Computed values

Mo₂MnRu₃Al₂ in Pn3̄m / r2SCAN / bulk modulus K: 225 GPa
ThFe2SiC in Cmcm / r2SCAN / bulk modulus K: 144 GPa
LiC₁₀ in Cmmm / r2SCAN / bulk modulus K: 150 GPa
Fe₆H in P4/mmm / r2SCAN / bulk modulus K: 174 GPa
Nb₂Mn in P4₂/mnm / r2SCAN / bulk modulus K: 150 GPa
MgTi₃C₂N₂ in R3̄m / r2SCAN / bulk modulus K: 237 GPa
SbB₂O₂F₅ in P1̄ / r2SCAN+rVV10 / bulk modulus K: 22 GPa
NiV₂O₄ in Imma / r2SCAN+U / bulk modulus K: 171 GPa
ScMnC2 in P63/mmc / r2SCAN / bulk modulus K: 175 GPa
B5C2 in P21/c / r2SCAN / bulk modulus K: 266 GPa
As₄S₅ in P2₁/m / r2SCAN+rVV10 / bulk modulus K: 14 GPa
Re₄FeAlB₂ in P6̄m2 / r2SCAN / bulk modulus K: 240 GPa